zinc-blende boron nitride, interstitial As atom, defect charge +3, concentration 1e20 cm⁻³, carrier-phonon scattering not included; PBEsol (partly with r2SCAN force constants) + T-matrix and Boltzmann transport (remark: the same calculation in r2SCAN missed its lab check on dopants that give free carriers; the defect's scattering is probably a little low); average rate of phonon scattering by defects at 3 THz 2.5 ns⁻¹; average rate of phonon scattering by defects at 4 THz 9.8 ns⁻¹; average rate of phonon scattering by defects at 6 THz 120 ns⁻¹; average rate of phonon scattering by defects at 8 THz 710 ns⁻¹; average rate of phonon scattering by defects at 12 THz 350 ns⁻¹; average rate of phonon scattering by defects at 16 THz 200 ns⁻¹